DFT results

At the DFT-HSE06 level, ZrTiN2 (Pmmn) shows a density of states within about 0.2 eV of the Fermi level of 0.304 states/eV per atom.